formula; symmetry; case; functional; remark; result
PtS4Sn; P-4m2, no. 115; uniaxial strain ε = +2% along [001]; r²SCAN; -; average volume per atom 22.3 A^3/atom
Co3GeHf2; P63/mmc, no. 194; -; PBEsol; -; ΔEf -0.57 eV atom⁻¹
AuBi2Pd; P-3m1, no. 164; P = 2 GPa; r2SCAN+rVV10; -; "density of states N(E) averaged over approximately EF ± 0.2 eV 0.407 states/eV per atom; average Fermi velocity 7.817 10⁵ m/s"
CGe; P3m1, no. 156; P = 6 GPa; GFN1-xTB (tight binding); -; theoretical VBM–CBM gap 3.44 eV
LaHfPO6; P312; on the lattice of LaHfSbO6; PBEsol; -; B0 84 GPa
α-SV3; -; -; TM; doubtful: it includes the strain energy of another functional's geometry; ΔEf -0.64 eV atom⁻¹
Ni6Rh3TaV2; C2/m, no. 12; -; HSE06; -; average volume per atom 12.1 A^3/atom
MoO6Ta2; P-31m, no. 162; -; MACE-MPA-0 (machine-learned potential); -; average volume per atom 12.3 A^3/atom
NbW7; P4/mmm, no. 123; P = 8 GPa; SevenNet-0 (machine-learned potential); -; average volume per atom 16.0 A^3/atom
BaLaNbO6Sr; Cm, no. 8; -; r²SCAN; -; ΔEf -3.34 eV atom⁻¹
AlHf3P; Cmcm, no. 63; -; PBEsol; -; B0 126 GPa
AlAsGaSb; Pmm2, no. 25; -; r²SCAN; -; average volume per atom 25.9 A^3/atom
BaGe2PdSi; I4mm, no. 107; (001)-plane biaxial strain: +2.25%; r2SCAN+rVV10; -; theoretical VBM–CBM gap 0.00 eV
Mo3Se4Te4V; Pm, no. 6; uniaxial strain ε = -1.5% along [010]; r2SCAN+rVV10; -; theoretical VBM–CBM gap 0.00 eV
Ta4Se3S5; Cm; Cm order with 58% unlike pairs; rSCAN; -; density of states N(E) averaged over approximately EF ± 0.4 eV 0.441 states/eV per atom
CrPd2; Cmcm, no. 63; -; PBEsol; not the ground state; magnetic moment 0.97 μB per atom